Calculated properties

Ti substitution for Hf at the (011) twin boundary in m-HfO₂ (substitution for Hf, distance to boundary plane 3.6 Å, q = 0, one solute atom every 1.13 nm²) was studied in DFT (r2SCAN) (remark: not checked against measurements), where its segregation energy from a substitutional site in bulk HfO2 (negative if bound) equals 0.13 eV.